{"compound": "monoclinic V2Se3", "space_group": "C2/m", "method": "r2SCAN+rVV10", "formation energy [eV/atom]": -0.96}
{"compound": "orthorhombic MnCo2B2(1 3 1) slab", "space_group": "Cmmm", "method": "DFT (r2SCAN)", "surface energy [J/m2]": 1.91}
{"compound": "orthorhombic PtInSi2", "space_group": "Cmce", "method": "DFT (r2SCAN)", "magnetic moment [μB/atom]": 0.00}
{"compound": "orthorhombic MnAlSi2", "space_group": "Cmcm", "method": "DFT (r2SCAN)", "remark": "the magnetic order is undecided", "largest atomic moment [μB]": 2.68, "magnetisation [T]": 0.49, "size of the spin polarisation at Fermi level [%]": 26, "lead of parallel spins over the best other order [meV per magnetic atom]": 1}
{"compound": "orthorhombic LaAuS", "space_group": "Cmcm", "method": "r2SCAN+rVV10", "density [g/cm³]": 8.68, "energy above competing phases [meV/atom]": 98, "cohesive energy [eV/atom]": 5.35, "states at Fermi level [per eV per atom]": 0.39}
{"compound": "Lu4Cu4Mn3FeSc4O20", "space_group": "Cm", "method": "r2SCAN+U", "magnetic moment [μB/atom]": 0.00}
{"compound": "tetragonal Ba2CrMn2P2O2", "space_group": "P4/mmm", "method": "DFT (r2SCAN)", "shear modulus [GPa]": 50, "Young's modulus [GPa]": 121}
{"compound": "monoclinic Bi2MoO5", "space_group": "C2/m", "method": "r2SCAN+rVV10", "magnetic moment [μB/atom]": 0.00}
{"compound": "monoclinic GeTaO4", "space_group": "C2/m", "method": "DFT (r2SCAN)", "volume [Å³/atom]": 15.0}
{"compound": "hexagonal Ti3Se4(11-20) slab", "space_group": "P63/m", "method": "DFT (r2SCAN)", "work function [eV]": 4.63}
{"compound": "tetragonal Li2V3O5", "space_group": "P42/m", "method": "hybrid DFT (HSE06)", "calculated least direct gap [eV]": 0.50, "density [g/cm³]": 4.59}
{"compound": "monoclinic Ta5N3", "space_group": "P21", "method": "DFT (r2SCAN)", "density [g/cm³]": 15.32, "energy above competing phases [meV/atom]": 49, "cohesive energy [eV/atom]": 7.83, "states at Fermi level [per eV per atom]": 0.34}
{"compound": "orthorhombic Mg2WSe4", "space_group": "Pmc21", "method": "r2SCAN+rVV10", "density [g/cm³]": 5.98, "energy above competing phases [meV/atom]": 92, "cohesive energy [eV/atom]": 4.28}
{"compound": "orthorhombic ZnTa2O5", "space_group": "Cmcm", "method": "DFT (r2SCAN)", "magnetic moment [μB/atom]": 0.00}
{"compound": "rhombohedral In2Sb2S", "space_group": "R-3m", "method": "rev-vdW-DF2", "formation energy [eV/atom]": 0.01}
{"compound": "Sr2MgAlN3", "space_group": "Cm", "method": "DFT (r2SCAN)", "magnetic moment [μB/atom]": 0.00}
{"compound": "cubic La3GdO(2 1 1) slab", "space_group": "Pm-3m", "method": "r2SCAN+rVV10", "surface energy [J/m2]": 1.09}
{"compound": "cubic Dy2MgS4", "space_group": "Fd-3m", "method": "DFT (r2SCAN)", "bulk modulus [GPa]": 68}
{"compound": "orthorhombic CsSrBr3", "space_group": "Pnma", "method": "hybrid DFT (HSE06)", "calculated band gap [eV]": 5.75}
{"compound": "SrCaAu2As2", "space_group": "Pnnm", "method": "r2SCAN+rVV10", "density [g/cm³]": 8.01, "energy above competing phases [meV/atom]": 10, "cohesive energy [eV/atom]": 3.99, "states at Fermi level [per eV per atom]": 0.03}
{"compound": "Cs2RbAg3Bi2", "space_group": "R-3m", "method": "hybrid DFT (HSE06)", "calculated band gap [eV]": 1.53}
{"compound": "aeschynite-type DyCrWO6(2 1 0) slab", "method": "r2SCAN+U", "surface energy [J/m2]": 1.42}
{"compound": "triclinic Fe3N3H2", "space_group": "P1", "method": "DFT (r2SCAN)", "largest atomic moment [μB]": 3.25, "magnetisation [T]": 0.00, "lead of parallel spins over the best other order [meV per magnetic atom]": -301.9}
{"compound": "triclinic SrLa3Y3HfO12(1 1 2) slab", "space_group": "P1", "method": "DFT (r2SCAN)", "surface energy [J/m2]": 1.18}
{"compound": "Ni3Ga2Sb4", "space_group": "P4/mmm", "method": "r2SCAN+rVV10", "density [g/cm³]": 7.75, "energy above competing phases [meV/atom]": 229, "cohesive energy [eV/atom]": 3.60, "states at Fermi level [per eV per atom]": 0.48}
{"compound": "WP4", "space_group": "Pmc21", "system": "no spin", "method": "r2SCAN+rVV10", "formation energy [eV/atom]": -0.15}
{"compound": "triclinic HoCr2O5", "space_group": "P-1", "method": "r2SCAN+U", "formation energy [eV/atom]": -2.74}
{"compound": "BiNbO4", "space_group": "Cc", "method": "DFT (r2SCAN)", "shear modulus [GPa]": 20, "Young's modulus [GPa]": 46}
{"compound": "rhombohedral GaGe2Sb", "space_group": "R3m", "method": "DFT (r2SCAN)", "shear modulus [GPa]": 41, "Young's modulus [GPa]": 99}
{"compound": "tetragonal RbTc4O8", "space_group": "I4/m", "system": "u: 3.3, j: 0.41, double counting: following, bands: r2scan, kelvin: 600", "method": "r2SCAN+DMFT at 600 K with U = 3.3 eV and J = 0.41 eV, paramagnetic", "paramagnet's gap by DMFT [eV]": 0.0, "paramagnet's largest lasting local moment along one axis by DMFT [μB]": 1.37, "largest instantaneous local moment along one axis by DMFT [μB]": 2.06}
{"compound": "Cu2Mg2O3", "space_group": "P222", "method": "DFT (r2SCAN)", "density [g/cm³]": 4.89, "energy above competing phases [meV/atom]": 55, "cohesive energy [eV/atom]": 4.68}
{"compound": "rhombohedral YMg3AsP2", "space_group": "R3m", "method": "r2SCAN+rVV10", "calculated least direct gap [eV]": 1.96}